Calculated properties

Within rev-vdW-DF2, *CH₂C + *O → *CHC + *OH on Ru(101̄5) (remark: not checked against measurements) is found to have a reaction energy (each species adsorbed separately) of -0.10 eV.

Within binary-encounter-Bethe (BEB) theory on Hartree-Fock orbitals with an ωB97M-V threshold, gaseous GeMe3(OiPr) (name: isopropoxytrimethylgermane) (remark: not checked against measurements) is found to have a total electron-impact ionization cross section at 10 eV of 0.116 Å², a total electron-impact ionization cross section at 12 eV of 0.485 Å², a total electron-impact ionization cross section at 15 eV of 1.92 Å², a total electron-impact ionization cross section at 20 eV of 6.67 Å², a total electron-impact ionization cross section at 30 eV of 13.8 Å² and a total electron-impact ionization cross section at 50 eV of 19.9 Å².

Within PBEsol at r²SCAN's lattice, a Be substitutional (BeSi) in diamond cubic Si (charge -2, Td symmetry, local vibrational mode: the only one, 3-fold degenerate) is found to have a harmonic wavenumber (64-site cell, one k-point) of 610 cm-1.

Within r²SCAN+rVV10, AlEt3 adsorbed on bare Ti(0001) (non-dissociative adsorption, θ = 0.84 nm⁻²) (remark: the slab's magnetism is unchecked; the slab's magnetism is probably much exaggerated; at best metastable, as a reacted form is lower in r2SCAN+rVV10; some Bader basins are ill defined) is found to have a net Bader charge on the adsorbate of -1.90 e.

A substitutional Sn impurity at the Al site (SnAl) in wurtzite AlN [P6₃mc, no. 186] (charge -1, atom: N with 3 Al at 1.84 to 1.87 Å and 1 Sn at 2.16 Å, 2.2 Å from the defect) was studied in HSE06 ΔSCF on r²SCAN geometries (remark: such values missed their lab check), where its core-level N 1s binding-energy shift (relative to the perfect crystal) equals -0.96 eV.

Within r²SCAN+rVV10, the reaction La(hfac)3* → La vacancy + La(hfac)3(g) at a top La atom (originally bonded to 8 Cl) on LaCl3(10-10) (1.96 nm² cell) (remark: not checked against measurements; a state may be metastable) is found to have a desorption energy of the etch product of 3.94 eV.

Within scalar-relativistic PBE0, the lithium–argon neutral-atom pair in isolation (pair energy minus the sum of the isolated-atom energies, lowest state found) (remark: not checked against measurements) is found to have an interaction energy (3.25 Å apart) of 0.049 eV.

Within LAK on r²SCAN geometries, an O atom (bonded to 2 Ga and 1 Zn; 2.74 Å from the defect) at an O vacancy holding two H (charge +2; as one H on metal and a hydroxyl; the missing O was bonded to 2 Ga and 2 Zn; nearest metals Ga at 1.8 Å, Zn at 2.6 Å, Zn at 2.9 Å, Ga at 3.0 Å and Zn at 3.1 Å) in amorphous gallium zinc oxide with an atomic Ga:Zn ratio of 1:1 (remark: such values missed their lab check; a learned potential made the glass) is found to have a quadrupole coupling C_Q of ¹⁷O of 5.45 MHz.

The complex formed by a substitutional Fe impurity at the Ga site and a missing N atom (FeGa–VN) in alpha-GaN (charge +1, spin 5/2, about Cs symmetry, nucleus: Ga with 4 N at 1.94 to 1.96 Å, 3.19 Å from the atom with the most spin, mean of 2 alike) was studied in DD-PBE0 on HSE06 geometries, where its quadrupole coupling eQVzz/h of ⁶⁹Ga equals 6.88 MHz and its net spin on the atom (in its Voronoi cell) equals 0.011 electrons.

An O atom (neighbours Zn at 2.04 Å (which has 4 O), In at 2.15 Å (6 O), In at 2.18 Å (6 O), In at 2.41 Å (6 O)) in amorphous indium zinc oxide with an atomic In:Zn ratio of 1:1 (quenched sample no. 4, free of defects) was studied in HSE06 ΔSCF on r²SCAN geometries (remark: not checked against measurements; a learned potential made the glass), where its core-level O 1s binding-energy shift (relative to its element's mean in the defect-free film) equals -0.35 eV.

Within ωB97M(2)//PBE0-D3(BJ), the gas-phase reaction TaH3Cp2 → TaHCp2 + H2 (remark: not checked against measurements) is found to have a reaction enthalpy at 298 K of 140.0 kJ/mol.

the gas-phase reaction Ti(NMe2)3(Me-amd) → Ti(NMe2)3 + Me-amd (Me-amd: N,N'-dimethylacetamidinato) was studied in a collision-limit estimate on PBE0-D3(BJ) (remark: not checked against measurements), where its log10 of an upper bound on the high-pressure rate constant in s⁻¹ (200 °C) equals -19.6, its log10 of an upper bound on the high-pressure rate constant in s⁻¹ (300 °C) equals -12.7 and its log10 of an upper bound on the high-pressure rate constant in s⁻¹ (400 °C) equals -7.8.

Within ωB97M-V//ωB97X-D3(BJ), the gas-phase dissociative electron attachment e⁻ + GaF3(thf) → GaF2(thf)⁻ (as loosely held pieces) + F (thf: tetrahydrofuran) (remark: not checked against measurements) is found to have a thermochemical threshold energy at 0 K of 3.15 eV.

Within rev-vdW-DF2, the reaction Ir(CO)* → Ir* + CO* on Ir(111) precovered with 5.8 CO per nm² (1.03 nm² cell) is found to have a Ir-C distance in the transition state (breaking bond) of 2.52 Å, a magnitude of the transition state's imaginary frequency (rigid slab) of 127 cm-1, a net Bader charge on the adsorbate in the transition state of -0.18 e and a zero-point correction to the forward barrier of -0.02 eV.

Within r²SCAN+rVV10, tetragonal (P42/nmc) ZrO2 with Sc on 6.25% of the cation sites and compensating vacancies on 1.56% of the O sites (clamped to the polar phase's (111) plane at +2% biaxial strain, in its own lowest orientation, one quasi-random Zr30Sc2O63 cell) (remark: the tetragonal cell is distorted, and is tetragonal only on average) is found to have a density of 5.826 g/cm³ and an effective polar phonon frequency of 251 cm-1.

V_GaH_2 near the interface of amorphous HfO₂ on amorphous InGa₃Zn₂O₈ (in the amorphous InGa₃Zn₂O₈, 3.0 Å away from interface 1) was studied in DFT-HSE06 (remark: one site in one model; the passivant doesn't stay bonded at the defect), where its net spin moment (charge state +2) equals 1 μB and its largest Hirshfeld spin of one atom, on O (charge state +2) equals 0.48 μB.